When substitutional C on the O site neighboring an O vacancy in α-aluminum(III) oxide [R-3c] (charge -1, spin 1/2, about C1 symmetry, nucleus: Al with 4 O at 1.82 to 2.04 Å and 1 C at 1.88 Å, 3.63 Å from the atom with the most spin) is calculated with hybrid DFT (HSE06) (remark: the isotropic part lacks core polarization), the principal ²⁷Al hyperfine value (smallest in size) is -16.6 MHz, the principal ²⁷Al hyperfine value (middle in size) is -27.6 MHz and the principal ²⁷Al hyperfine value (largest in size) is -29.8 MHz.
When substitutional Ge on the N site in wurtzite aluminium nitride [P6_3mc] (charge 0, spin 1/2, about C1 symmetry, nucleus: Al with 4 N at 1.87 to 1.90 Å, 4.83 Å from the atom with the most spin) is calculated with hybrid DFT (HSE06) (remark: rough, as it's sensitive to the k-mesh; the isotropic part lacks core polarization), the principal ²⁷Al hyperfine value (smallest in size) is 3.70 MHz, the principal ²⁷Al hyperfine value (middle in size) is 3.76 MHz and the principal ²⁷Al hyperfine value (largest in size) is 8.86 MHz.
When Al on C's site in C [Fd-3m] (charge +1, spin 1, about C3v symmetry, nucleus: Al with 4 C at 1.76 to 1.81 Å, part of the defect, 1.81 Å from the atom with the most spin) is calculated with hybrid DFT (HSE06) (remark: probably depends on the cell's size; the isotropic part lacks core polarization), the principal ²⁷Al hyperfine value (smallest in size) is -31.4 MHz, the principal ²⁷Al hyperfine value (middle in size) is -31.4 MHz and the principal ²⁷Al hyperfine value (largest in size) is -66.5 MHz.
We ran hybrid DFT (HSE06) on Al on Zr's site in HfZrO4 [Pc] (polar orthorhombic phase, Hf and Zr in alternate (001) planes, charge +1, spin 1, about C1 symmetry, nucleus: Al with 6 O at 1.90 to 2.03 Å, part of the defect, 1.95 Å from the atom with the most spin) (remark: a lower, rearranged state exists; the isotropic part lacks core polarization) and found that its principal ²⁷Al hyperfine value (smallest in size) is -20.0 MHz, its principal ²⁷Al hyperfine value (middle in size) is -20.2 MHz and its principal ²⁷Al hyperfine value (largest in size) is -21.4 MHz.
We ran hybrid DFT (HSE06) on substitutional Al on the Si site neighboring an O vacancy in sinoite (disilicon dinitride oxide) (charge 0, spin 1/2, about C1 symmetry, nucleus: Al with 3 N at 1.79 to 1.80 Å, part of the defect, 3.14 Å from the atom with the most spin) (remark: this charge is never the stable one; the isotropic part lacks core polarization) and found that its principal ²⁷Al hyperfine value (smallest in size) is 54.4 MHz, its principal ²⁷Al hyperfine value (middle in size) is 54.6 MHz and its principal ²⁷Al hyperfine value (largest in size) is 90.7 MHz.
We ran hybrid DFT (HSE06) on substitutional Al on the Si site neighboring a N vacancy in beta-trisilicon tetranitride [P6_3/m] (charge +1, spin 1/2, on the N site with 3 Si at a mean 1.73 Å, about Cs symmetry, nucleus: Al with 3 N at 1.77 Å, part of the defect, 3.46 Å from the atom with the most spin) (remark: this charge is never the stable one; the isotropic part lacks core polarization) and found that its principal ²⁷Al hyperfine value (smallest in size) is 7.90 MHz, its principal ²⁷Al hyperfine value (middle in size) is 8.00 MHz and its principal ²⁷Al hyperfine value (largest in size) is 19.9 MHz.
We ran hybrid DFT (HSE06) on substitutional Al neighboring substitutional B in elemental silicon-I (charge -1, spin 1/2, about C3v symmetry, nucleus: Al with 1 B at 2.28 Å and 3 Si at 2.46 Å, part of the defect, 2.28 Å from the atom with the most spin) (remark: probably depends on the cell's size; the isotropic part lacks core polarization) and found that its principal ²⁷Al hyperfine value (smallest in size) is 2.66 MHz, its principal ²⁷Al hyperfine value (middle in size) is 2.66 MHz and its principal ²⁷Al hyperfine value (largest in size) is 55.8 MHz.